DFT results

Compound  Space group  System  Method  Remark  Result
diamond (C)  -  (C_{i} + Sn_{C}) complex, in its lowest form at each charge  r²SCAN  depends on the cell's size  relaxation volume for q = -1, EF at the VBM 27.7 Å^3; charge-state -1 relaxation volume, Fermi level pinned to the conduction band edge 26.9 Å^3; minimum dE_f/dε over defect orientations for biaxial tensile strain in the (001) plane, q = -1, EF at the VBM -1611 meV/%; maximum dE_f/dε over defect orientations for biaxial tensile strain in the (001) plane, q = -1, EF at the VBM -958 meV/%; dE_f/dε for uniaxial stress ∥ [110] (ε > 0 in tension, q = -1, EF = E_VBM, min. over orientations) -868 meV/%; maximum strain derivative of the defect formation energy over orientations, uniaxial tension along [110], charge state -1, Fermi level at the VBM -418 meV/%
cubic ZnSe  -  (N_{Se} + Cl_{Se}) complex, in its lowest form at each charge  DD-r2SCAN  not checked against measurements  relaxation volume ΔV_rel of the 0 charge state -24.4 Å^3; minimum dE_f/dε over defect orientations for biaxial tensile strain in the (001) plane, charge state 0 66 meV/%; largest (most positive or least negative) strain derivative of the formation energy among defect orientations, (001) biaxial tension, q = 0 93 meV/%; lowest slope of formation energy vs. tensile strain among defect orientations, uniaxial stress along [110], charge 0 17 meV/%; strain sensitivity of the defect formation energy under [110] uniaxial tensile stress, signed maximum over orientations (q = 0) 53 meV/%
wurtzite BeO  P63mc  interstitial N, in the lowest form on its migration path  GGA-PBEsol  not checked against measurements  relaxation volume for q = -3, EF at the VBM 23.2 Å^3; charge-state -3 relaxation volume, Fermi level pinned to the conduction band edge 0.1 Å^3
zinc-blende InP  F-43m  Os_{In} center, in its lowest form at each charge  DD-r2SCAN  -  relaxation volume ΔV_rel of the 0 charge state -16.3 Å^3; minimum dE_f/dε over defect orientations for biaxial tensile strain in the (001) plane, charge state 0 32 meV/%; largest (most positive or least negative) strain derivative of the formation energy among defect orientations, (001) biaxial tension, q = 0 82 meV/%; lowest slope of formation energy vs. tensile strain among defect orientations, uniaxial stress along [110], charge 0 -11 meV/%; strain sensitivity of the defect formation energy under [110] uniaxial tensile stress, signed maximum over orientations (q = 0) 43 meV/%